the Cu/TaN/Cu trilayer of fcc Cu(111) and N-terminated rock-salt TaN(111), 7 atomic planes thick (listed from the bottom up, matched at 13:9:13 surface cells, strained by up to 1.5%, each crystal's close-packed rows turned from the last one's by 14° then 14°, the two leads aligned) was studied in r2SCAN meta-GGA (remark: this method missed its lab check; an idealized interface; a layer is distorted or partly rebuilt; counted to the lower form of the bare face), where its W_ad of the Cu(bottom)/TaN interface equals 1.42 J/m^2 and its interface work of adhesion, TaN/top Cu equals 1.38 J/m^2.